First-principles data

At the r²SCAN level, Zn₃BeSe₄ [No. 121] shows an rms thermal displacement of Zn atoms parallel to c at 298 K of 0.105 Å, an rms thermal displacement of Zn atoms normal to the c axis at 298 K of 0.105 Å, an rms thermal displacement of Be atoms parallel to c at 298 K of 0.101 Å, an rms thermal displacement of Be atoms normal to the c axis at 298 K of 0.102 Å, an rms thermal displacement of Se atoms parallel to c at 298 K of 0.088 Å and an rms thermal displacement of Se atoms normal to the c axis at 298 K of 0.088 Å.
At the r2SCAN+rVV10 level, SrCaMgAsP [No. 36] shows a ΔE_hull of 1 meV atom⁻¹, an E_coh of 3.80 eV atom⁻¹ and a density of 3.34 g/cc.
At the r2SCAN+U level, Ba3Ti2MoO9 [C2/m] shows a mean Ba on-site force constant of 131 N/m, a mean Ti on-site force constant of 272 N/m, a mean Mo on-site force constant of 396 N/m and a mean O on-site force constant of 159 N/m.
According to r2SCAN + SOC, electrons in Pb₇SnTe₈ [No. 225] (remark: The undoped crystal's own electrons and holes change the coefficient by 10 μV/K or more up to 10¹⁸ per cm³ at 300 K, up to 10¹⁹ at 600 K and up to 10¹⁹ at 900 K, and the second set's often at heavier doping and lower temperature too. Those values hang on the overlap, and on giving electrons and holes the same relaxation time. r2SCAN can close a real gap. HSE06 gives these bands no gap) has a largest ratio of power factor to scattering time at 300 K of 5.4 ×10¹⁰ W/(m K² s), a largest ratio of power factor to scattering time at 600 K of 23 ×10¹⁰ W/(m K² s) and a largest ratio of power factor to scattering time at 900 K of 54 ×10¹⁰ W/(m K² s).